With DFT-r2SCAN, we obtain for Yb2Ga [Pnma] a volume of 25.9 Å³ per atom.
With DFT-r2SCAN, we obtain for hexagonal Ti2Hf3Sb3 [P6_3/mcm] an electrons per atom (filled shells, Sb 5p) of 3.6 and a band centre from the Fermi level (filled shells, Sb 5p) of -4.36 eV.
With r²SCAN+rVV10, we obtain for Ba2Cu2SbAs [P-6m2] a wavelength (dip in reflectance) of 410 nm and a reflectance (dip in reflectance) of 32 %.
Calculations on CoNi3Si8 [Pm-3m] with DFT-r2SCAN yield a field gradient Vzz (Co) of 0.00 ×10²¹ V/m², a field gradient Vzz (Ni) of 0.02 ×10²¹ V/m², a field gradient Vzz (Si) of -1.11 ×10²¹ V/m² and a field gradient's asymmetry (Si) of 0.00.
Calculations on RbKPtSe2 [Imm2] with r²SCAN+rVV10 yield an electrons per atom (filled shells, Se 4p) of 4.8 and a band centre from the valence band top (filled shells, Se 4p) of -2.64 eV.
Calculations on orthorhombic BiAgSF2 [Cmcm] with DFT-r2SCAN (remark: elastically unstable) yield an elastic constant (C44) of 32.1 GPa, an elastic constant (C55) of 22.9 GPa and an elastic constant (C66) of -7.2 GPa.
With DFT-r2SCAN, we obtain for hexagonal Al3PtMg3Ge2 [P-62m] (remark: metallic, and in good metals electrons carry most of the heat) an electronic thermal conductivity by Wiedemann Franz at 300 K of 57 W/(m K), a bulk over shear modulus of 1.81, a longitudinal sound speed of 5.45 km/s, a transverse sound speed of 3.07 km/s, a mean sound speed of 3.42 km/s, a Debye temperature of 392 K and a minimum lattice thermal conductivity of 0.96 W/(m K).
Calculations on monoclinic K6Br2Cl3F [C2/m] with r²SCAN+rVV10 yield an electron density of states mass of 0.46 m_e, an effective density of conduction states at 300 K of 7.7e+18 per cm³, a distance to the next conduction band of 1.36 eV, a hole mass of 3.1 m_e, a hole density of states mass of 4.0 m_e and an effective density of valence states at 300 K of 2e+20 per cm³.
With DFT-HSE06, we obtain for monoclinic KNbP2O8 [C2/c] a computed band gap of 4.33 eV.
With DFT-HSE06, we obtain for half-Heusler titanium nickel stannide a computed least direct gap of 1.59 eV, a computed band gap with spin-orbit coupling of 0.60 eV and a computed least direct gap with spin-orbit coupling of 1.47 eV.
Calculations on the Mössbauer signal from 193Ir nuclei in tetragonal GaIr2Mg [P4/mmm] with DFT-r2SCAN yield an isomer shift against Ir metal (Ir) of -0.78 mm/s.
Calculations on tetragonal SnGaPt6 [I-42m] with DFT-r2SCAN yield a shear modulus of 71.6 GPa, a Young's modulus of 194 GPa, a Poisson ratio of 0.35, a density of 18 g/cm³, a hydrostatic bulk modulus of 220 GPa and a universal anisotropy index of 0.13.
Calculations on orthorhombic AgCoLa [Pmma] with DFT-r2SCAN yield a mean Bader charge (La) of 1.43 e, a mean Bader charge (Co) of -0.75 e and a mean Bader charge (Ag) of -0.68 e.
With DFT-r2SCAN, we obtain for cubic Cu6Ba4F19 [I23] a log moment slope with log volume of -0.01 and a hydrostatic bulk modulus of 67.6 GPa.
Calculations on tetragonal Ga2Pd4Sr [P4_2/mnm] with DFT-r2SCAN yield a reflectance (450 nm) of 56 %, a reflectance (550 nm) of 59 %, a reflectance (633 nm) of 60 % and a reflectance (650 nm) of 60 %.
With DFT-r2SCAN, we obtain for tetragonal AlCo2Nb2Sb [I-42d] a volume of 16.5 Å³ per atom.